First-principles data

Calculations on Mg3SiTe in R-3m with r2SCAN+rVV10 yield a shear modulus of 19 GPa and a Young's modulus of 48 GPa. With r2SCAN, we obtain for the Y-Zn compound Y₃Zn in No. 62 a shear modulus of 21 GPa and a Young's modulus of 55 GPa. Calculations on arsenic dioxide in No. 4 with r2SCAN+rVV10 yield a shear modulus of 19 GPa and a Young's modulus of 47 GPa. Calculations on the La-Pt-Ga compound LaPt₃Ga₂ in No. 191 with r2SCAN yield a shear modulus of 74 GPa and a Young's modulus of 192 GPa. With r2SCAN, we obtain for Nb6Co3NiSi2 in R-3m a shear modulus of 52 GPa and a Young's modulus of 142 GPa. Calculations on Be2BO2(BO3) in Ima2 with r2SCAN yield a shear modulus of 82 GPa and a Young's modulus of 208 GPa. With r2SCAN, we obtain for scandium hafnium oxide (Sc₂Hf₃O₃) in No. 194 a shear modulus of 81 GPa and a Young's modulus of 208 GPa. Calculations on Ca7 Mg2 Sb2 Te6 in No. 164 with r2SCAN+rVV10 yield a shear modulus of 27 GPa and a Young's modulus of 66 GPa. Calculations on RbNa2Al4Hf6N13 in P-3m1 with r2SCAN+rVV10 yield a shear modulus of 100 GPa and a Young's modulus of 248 GPa. Calculations on the Ca-Sm-Pt compound CaSmPt₂ in No. 38 with r2SCAN yield a shear modulus of 33 GPa and a Young's modulus of 87 GPa. Calculations on Ag1 Al1 B1 Li1 S4 in No. 82 with r2SCAN yield a shear modulus of 30 GPa and a Young's modulus of 80 GPa. With r2SCAN, we obtain for O7 Sb1 Y3 in No. 63 a shear modulus of 96 GPa and a Young's modulus of 242 GPa. With r2SCAN, we obtain for LuHf2Ta4N8 in P2/m a shear modulus of 180 GPa and a Young's modulus of 441 GPa. With r2SCAN, we obtain for lutetium gallium fluoride (LuGaF₆) in No. 148 a shear modulus of 27 GPa and a Young's modulus of 49 GPa. With r2SCAN, we obtain for platinum gallium germanide (Pt₂GaGe₃) in No. 224 a shear modulus of 25 GPa and a Young's modulus of 71 GPa. Calculations on Cu3 Ga2 Ge5 Ni8 Zn1 in No. 6 with r2SCAN yield a shear modulus of 69 GPa and a Young's modulus of 181 GPa. Calculations on rhenium sulfide selenide in No. 2 with r2SCAN+rVV10 yield a shear modulus of 36 GPa and a Young's modulus of 89 GPa. With r2SCAN, we obtain for thorium tin oxide (ThSn₂O₆) in No. 12 a shear modulus of 62 GPa and a Young's modulus of 164 GPa. With r2SCAN+rVV10, we obtain for lithium thallium cadmium telluride (LiTlCd₂Te₄) in No. 31 a shear modulus of 11 GPa and a Young's modulus of 30 GPa. With LDA, we obtain for the Ti-Pd-Be compound Ti₆Pd₁₆Be₇ in No. 225 a shear modulus of 54 GPa and a Young's modulus of 149 GPa. Calculations on MoFeGe in F-43m with r2SCAN yield a shear modulus of 106 GPa and a Young's modulus of 275 GPa. Calculations on HZO in No. 50 with r2SCAN yield a shear modulus of 65 GPa and a Young's modulus of 175 GPa. With PBEsol, we obtain for CsSc4Se6 in P2/m a shear modulus of 21 GPa and a Young's modulus of 54 GPa. When Al2O3 (phase not stated) is measured, the shear modulus is 155 GPa (300 K) and the Young's modulus is 390 GPa (filament). With r2SCAN, we obtain for aluminum oxide in No. 148 a shear modulus of 97 GPa and a Young's modulus of 249 GPa. With r2SCAN+rVV10, we obtain for the Cs-Pd-In-Ga compound Cs₃Pd₃In₄Ga in No. 187 a shear modulus of 6 GPa and a Young's modulus of 16 GPa. With r2SCAN+U, we obtain for monoclinic β-molybdenum(VI) oxide a shear modulus of 37 GPa and a Young's modulus of 85 GPa. With r2SCAN, we obtain for lithium strontium copper fluoride (Li₄SrCu₃F₁₂) in No. 204 a shear modulus of 45 GPa and a Young's modulus of 113 GPa. Calculations on LiCuSi2B12 in P-1 with r2SCAN yield a shear modulus of 134 GPa and a Young's modulus of 322 GPa. Calculations on silver cadmium fluoride (AgCdF₃) in No. 62 with r2SCAN yield a shear modulus of 16 GPa and a Young's modulus of 45 GPa. With r2SCAN, we obtain for the Ru-Pt compound RuPt₈ in No. 129 a shear modulus of 68 GPa and a Young's modulus of 189 GPa. With r2SCAN+rVV10, we obtain for lithium terbium yttrium telluride (Li₂TbYTe₄) in No. 10 a shear modulus of 24 GPa and a Young's modulus of 60 GPa. As measured, GeO2 (P42/mnm) has a shear modulus of 150.8 GPa (rutile structure, 298 K, isotropic average) and a Young's modulus of 378 GPa (tetragonal, isotropic average). With r2SCAN, we obtain for rutile germania in No. 136 a shear modulus of 149 GPa and a Young's modulus of 373 GPa.